DFT results

According to optB88-vdW//rev-vdW-DF2, the decomposition of surface-bound N2H4 to 2 surface-bound NH2 fragments on the Mo(111) facet (remark: the same calculation in rev-vdW-DF2 missed its lab check) has an ETS − EIS, with the adsorbed reactant as initial state of 0.22 eV and an ETS relative to the gas-phase reactant of -1.24 eV. According to RPBE//rev-vdW-DF2, conversion of the ring species cyclo[C(CHCH)CHCHCHCHCH]* to cyclo[C(CHCH)CCHCHCHCH]* with release of H* onto Ru(10-15) has an ETS − EIS, with the adsorbed reactant as initial state of 0.96 eV.